Crystal & System & Functional & Shortest bond from adsorbate Ni to surface Ni [Å] & Shortest bond from adsorbate Ni to surface Si [Å] & Shortest bond from adsorbate Cl to surface Ni [Å] & Ni-Cl bond length within the adsorbate [Å] \\
\hline
NiCl adsorbed on a silicon-terminated NiSi₂(111) slab precovered with 15.6 nickel atoms per nm² & surface cell area 1.15 nm² & rev-vdW-DF2 & 2.35 & 2.41 & 2.30 & 2.16 \\